Simulation summary

gas-phase dissociation InMe2(NiPr2) → InMe(NiPr2) + CH3 / PBE0-D3(BJ)//ωB97X-D3(BJ) (remark: not checked against measurements) / energy required to break the bond at T = 0 K 2.62 eV
Ti(OH)₃ + OH dissociation channel of the isolated Ti(OH)₄ molecule / PBE0-D3(BJ)//ωB97X-D3(BJ) (remark: not checked against measurements) / energy required to break the bond at T = 0 K 4.38 eV
gas-phase dissociation WCl5(SMe) → WCl5 + SMe / PBE0-D3(BJ)//ωB97X-D3(BJ) (remark: not checked against measurements) / energy required to break the bond at T = 0 K 1.45 eV
gas-phase dissociation InMe2(NSi2H6) → InMe2 + NSi2H6 / r2SCAN-D4//ωB97X-D3(BJ) (remark: not checked against measurements) / energy required to break the bond at T = 0 K 3.42 eV